DFT results

| Formula | Space group | Functional | Bulk modulus [GPa] |
|---|---|---|---|
| ordered Mg0.5Cd0.5SnAs2 | I-4 | r2SCAN+rVV10 | 56 |
| CaAsI | P21/m | r2SCAN meta-GGA | 21 |
| Co5Al4Si | P4/mmm | r2SCAN meta-GGA | 201 |
| Pb9As4S15 | R3m | r2SCAN+rVV10 | 35 |